sulphur dioxide (Fm-3m) by r²SCAN+D3(BJ) => ΔE (vs. Aea2 phase) 1688 meV atom⁻¹